DFT results

rev-vdW-DF2 gives CH3NC(CH3)(O)NCH3 on Rh(111) a shortest N-Rh distance (adsorbate N, surface Rh) of 2.07 Å, a shortest O-Rh distance (adsorbate O, surface Rh) of 1.99 Å, a maximum C-N bond length within the adsorbate of 1.56 Å, a C–C bond length in the adsorbate of 1.53 Å and a r(C–O) within the adsorbate of 1.34 Å.